aqueous [Fe(C2H6O2)(H2O)4]³⁺, octahedral, sextet, ligand bound by 2 alcohol OH, protonated at coordinated alcohol O ×2; ligand, in any protonation state: ethylene glycol
functional: B3LYP-D4/C-PCM with no outer waters
shortest bond length from Fe to the ligand's alcohol OH: 2.035 Å
longest bond length from Fe to the ligand's alcohol OH: 2.073 Å
length of the shortest Fe–OH₂ bond: 2.013 Å
longest Fe–O(aqua) distance: 2.048 Å